With PBEsol+SOC, we obtain for WCo2Ni (space group P4/mmm) (remark: doubtful: the average over energy may be far from the value at the Fermi level itself, and can even change the other way) a density of states within about 0.2 eV of the Fermi energy of 0.532 states/eV per atom.